DFT results

| formula | case | method | remark | ε∞ (E ⊥ c) | ε_zz^∞ (z ∥ c) |
|---|---|---|---|---|---|
| wurtzite AlN with Sc on 25% of the cation sites, with the dopants filling adjacent basal planes in turn | stress-free, Al36Sc12N48 cell | HSE06 | the same calculation in r2SCAN+rVV10 missed its lab check | 4.70 | 4.67 |
| wurtzite Al₀.₇₅Sc₀.₂₅N containing 16.7 at.% gallium relative to total cations | film orientation (0001), -3% biaxial strain, Al₂₈Sc₁₂Ga₈N₄₈ simulation cell, one quasi-random structure | r²SCAN | the same calculation in r2SCAN+rVV10 missed its lab check | 4.92 | 5.14 |
| wurtzite Al₀.₇₅Sc₀.₂₅N containing 8.33 at.% boron relative to total cations | film orientation (0001), 0% biaxial strain, Al₃₂Sc₁₂B₄N₄₈ simulation cell, one quasi-random structure | LDA | the same calculation in r2SCAN+rVV10 missed its lab check | 5.30 | 5.52 |
| wurtzite Al0.67Sc0.33N with Be on 18.8% of the cation sites and compensating vacancies on 6.25% of the N sites | stress-free, one quasi-random Al23Sc16Be9N45 cell | LDA | the same calculation in r2SCAN+rVV10 missed its lab check | 5.42 | 5.79 |
| wurtzite ZnO doped with Ga (8.33% of cation sites), charge-compensated by cation vacancies (4.17% of cation sites) | 0 GPa, Zn₄₂Ga₄O₄₈ quasirandom supercell, single configuration | r²SCAN | the same calculation in r2SCAN+rVV10 missed its lab check | 4.18 | 4.24 |
| wurtzite-structure AlN containing 16.7 at.% lithium and 16.7 at.% vanadium relative to total cations | 0 GPa, Al₃₂Li₈V₈N₄₈ quasirandom supercell, single configuration | HSE06 | the same calculation in r2SCAN+rVV10 missed its lab check; only r2SCAN+rVV10 found the lowest electronic state | 6.26 | 5.86 |
| wurtzite ZnO containing 25 at.% calcium relative to total cations | 0 GPa, Zn₃₆Ca₁₂O₄₈ quasirandom supercell, single configuration | r²SCAN | the same calculation in r2SCAN+rVV10 missed its lab check | 3.90 | 3.92 |
| wurtzite AlN containing 12.5 at.% scandium relative to total cations | 0 GPa, Al₄₂Sc₆N₄₈ quasirandom supercell, single configuration | LDA | the same calculation in r2SCAN+rVV10 missed its lab check | 4.80 | 5.04 |
| wurtzite AlN doped with Hf (6.25% of cation sites), charge-compensated by cation vacancies (2.08% of cation sites) | film orientation (0001), -2% biaxial strain, Al₄₄Hf₃N₄₈ simulation cell, one quasi-random structure | r²SCAN | the same calculation in r2SCAN+rVV10 missed its lab check | 4.35 | 4.58 |
| wurtzite GaN containing 16.7 at.% scandium relative to total cations | film orientation (0001), -2% biaxial strain, Ga₄₀Sc₈N₄₈ simulation cell, one quasi-random structure | LDA | the same calculation in r2SCAN+rVV10 missed its lab check | 5.83 | 6.10 |
| wurtzite Al0.75Sc0.25N with La on 16.7% of the cation sites | (0001) film at +2% biaxial strain, one quasi-random Al28Sc12La8N48 cell | LDA | the same calculation in r2SCAN+rVV10 missed its lab check | 6.25 | 6.40 |
| wurtzite-structure AlN containing 8.33 at.% calcium and 8.33 at.% zirconium relative to total cations | film orientation (0001), -1% biaxial strain, Al₄₀Ca₄Zr₄N₄₈ simulation cell, one quasi-random structure | r²SCAN | the same calculation in r2SCAN+rVV10 missed its lab check | 4.65 | 4.88 |
| wurtzite GaN with Mg on 8.33% of the cation sites and Ti on 8.33% of the cation sites | (0001) film at -2% biaxial strain, one quasi-random Ga40Mg4Ti4N48 cell | r²SCAN | the same calculation in r2SCAN+rVV10 missed its lab check | 5.49 | 5.84 |
| wurtzite Al₀.₇₅Sc₀.₂₅N containing 16.7 at.% gadolinium relative to total cations | 0 GPa, Al₂₈Sc₁₂Gd₈N₄₈ quasirandom supercell, single configuration | PBEsol | the same calculation in r2SCAN+rVV10 missed its lab check | 5.85 | 6.08 |
| wurtzite AlN containing 4.17 at.% scandium relative to total cations | 0 GPa, Al₄₆Sc₂N₄₈ quasirandom supercell, single configuration | LDA | the same calculation in r2SCAN+rVV10 missed its lab check | 4.57 | 4.79 |
| wurtzite GaN with Ca on 16.7% of the cation sites and Si on 16.7% of the cation sites | stress-free, one quasi-random Ga32Ca8Si8N48 cell | PBEsol | the same calculation in r2SCAN+rVV10 missed its lab check | 5.82 | 5.93 |